First-principles data

bare C54-TiSi2(001), Si atom (bonded to 2 H and 2 Cl, and to Ti and 2 Si of the surface) of intact adsorbed SiH2Cl2, coverage 0.64 per nm² / r2SCAN+rVV10 (remark: the thin slab distorts; the surface is metastable, as it has a lower form; at best metastable, as a reacted form is lower) / minimum bond distance r_min(Si–H): 1.66 Å / maximum bond distance r_max(Si–H): 1.70 Å / Si-Cl bond distance: 2.11 Å / bond length between adsorbate Si and surface Ti: 2.57 Å / length of the Si–Si bond to the surface: 2.58 Å / vertical offset Δz from the highest non-H atom of the pre-adsorption surface: 1.9 Å
bare Mo(110), Si atom (bonded to 3 H, and to 3 Mo of the surface) of intact adsorbed Si2H6, coverage 0.89 per nm² / r2SCAN+rVV10 (remark: partly dissociated, with a bond stretched by over 18%; at best metastable, as a reacted form is lower) / minimum bond distance r_min(Si–H): 1.49 Å / maximum bond distance r_max(Si–H): 1.71 Å / shortest adsorbate–surface Si–Mo distance: 2.51 Å / length of the longest bond from silicon to surface molybdenum: 2.58 Å / vertical offset Δz from the highest non-H atom of the pre-adsorption surface: 1.9 Å
dehydrated a-SiO2 (strained, exposed Si sites, 1.4 free OH nm⁻²), Si atom (in C6H16NSi; bonded to 2 H and N, and to O of the surface) of reacted SiH3(NiPr2) (split into C6H16NSi (on O) and H (on Si)), θ = 0.69 nm⁻² / r2SCAN+rVV10 (remark: one small patch, and a learned potential made the glass; the surface is metastable, as it has a lower form; other products may be lower) / minimum bond distance r_min(Si–H): 1.48 Å / maximum bond distance r_max(Si–H): 1.50 Å / Si-N bond distance: 1.69 Å / bond length between adsorbate Si and surface O: 1.64 Å / vertical offset Δz from the highest non-H atom of the pre-adsorption surface: -0.2 Å
adsorbate-free Cu(111), Si atom (bonded to 3 H, and to 3 Cu of the surface) of intact adsorbed SiH3, θ = 1.14 nm⁻² / r2SCAN+rVV10 / minimum bond distance r_min(Si–H): 1.49 Å / maximum bond distance r_max(Si–H): 1.58 Å / shortest adsorbate–surface Si–Cu distance: 2.39 Å / length of the longest bond from silicon to surface copper: 2.44 Å / vertical offset Δz from the highest non-H atom of the pre-adsorption surface: 2.0 Å
pristine NiSi(010) in the Pnma setting with b as the smallest lattice parameter, Si atom (bonded to 2 H and N, and to 2 Ni and Si of the surface) of intact adsorbed SiH3(NiPr2), θ = 0.89 nm⁻² / r2SCAN+rVV10 (remark: the thin slab distorts; the surface is metastable, as it has a lower form) / minimum bond distance r_min(Si–H): 1.48 Å / maximum bond distance r_max(Si–H): 1.65 Å / Si-N bond distance: 1.84 Å / shortest adsorbate–surface Si–Ni distance: 2.19 Å / length of the longest bond from silicon to surface nickel: 2.30 Å / length of the Si–Si bond to the surface: 2.62 Å
hydroxylated α-Al2O3(0001), with 15.3 bridging OH per nm², Si atom (in C4H12NSi; bonded to 2 H and N, and to O of the surface) of the adsorbed product of the step O-H* + SiH2(NHtBu)2 → O-SiH2(NHtBu)* + tBuNH2, coverage 0.73 per nm² / r2SCAN+rVV10 (remark: the product may have lower forms) / minimum bond distance r_min(Si–H): 1.48 Å / maximum bond distance r_max(Si–H): 1.49 Å / Si-N bond distance: 1.73 Å / bond length between adsorbate Si and surface O: 1.63 Å / vertical offset Δz from the highest non-H atom of the pre-adsorption surface: 1.7 Å
bare a-InGaZnO4 surface, Si atom (in C6H16NSi; bonded to 2 H and N, and to O of the surface) of reacted SiH3(NiPr2) (split into C6H16NSi (on Ga and O) and H (on Zn)), θ = 0.86 nm⁻² / r2SCAN+rVV10 (remark: one small patch, and a learned potential made the glass; other products may be lower) / minimum bond distance r_min(Si–H): 1.47 Å / maximum bond distance r_max(Si–H): 1.48 Å / Si-N bond distance: 1.85 Å / bond length between adsorbate Si and surface O: 1.60 Å / vertical offset Δz from the highest non-H atom of the pre-adsorption surface: 1.1 Å
O-precovered Ru(0001) (0.25 ML, hcp sites, 2×2), Si atom (bonded to 3 H and N, and to Ru of the surface) of intact adsorbed SiH3(NiPr2), θ = 0.99 nm⁻² / r2SCAN+rVV10 (remark: at best metastable, as a reacted form is lower) / minimum bond distance r_min(Si–H): 1.48 Å / maximum bond distance r_max(Si–H): 1.61 Å / Si-N bond distance: 1.70 Å / bond length between adsorbate Si and surface Ru: 2.95 Å / vertical offset Δz from the highest non-H atom of the pre-adsorption surface: 1.7 Å
Si(100)-(2×1), with one H on each dimer atom, surface Si atom (bonded to 2 H and 2 Si; 0.1 Å above the adsorbate-free surface's top heavy atom) beside reacted SF6 (split into F4S (with no bond to the surface) and 2 × F (on Si)), coverage 0.85 per nm² / r2SCAN+rVV10 (remark: other products may be lower) / minimum bond distance r_min(Si–H): 1.48 Å / maximum bond distance r_max(Si–H): 1.49 Å / Si–Si bond length: 2.35 Å
clean Si-Co-Si trilayer-terminated CoSi2(111), Si atom (in SiH2; bonded to 2 H, and to Co and 2 Si of the surface) of reacted SiH2I2 (split into SiH2 (on Co and Si) and 2 × I (on Co and Si)), θ = 0.91 nm⁻² / r2SCAN+rVV10 (remark: other products may be lower) / minimum bond distance r_min(Si–H): 1.48 Å / maximum bond distance r_max(Si–H): 1.49 Å / bond length between adsorbate Si and surface Co: 2.25 Å / shortest bond length Si-Si (to the surface): 2.52 Å / longest bond length Si-Si (to the surface): 2.53 Å / vertical offset Δz from the highest non-H atom of the pre-adsorption surface: 1.6 Å
bare MgO(100), Si atom (in H9NSi3; bonded to 4 H and N, and to O of the surface) of reacted trisilylamine (rearranged), coverage 0.71 per nm² / r2SCAN+rVV10 (remark: other products may be lower) / minimum bond distance r_min(Si–H): 1.51 Å / maximum bond distance r_max(Si–H): 1.61 Å / Si-N bond distance: 1.97 Å / bond length between adsorbate Si and surface O: 1.93 Å / vertical offset Δz from the highest non-H atom of the pre-adsorption surface: 2.0 Å